Simulation summary

CuAu-ordered In0.5Al0.5As, neutral native As interstitial (As_i), 32-atom simulation cell; PBEsol (remark: doubtful: the moment doesn't fit the electron count, so bands are partly filled on this k-mesh); total spin magnetic moment of the cell 0.796 μ_B; highest spin moment of any atom 0.205 μ_B
RuFe2Ni in P4/mmm, (110) surface, 6.3 Å film; AM05; magnetic moment 1.8 Bohr magnetons per atom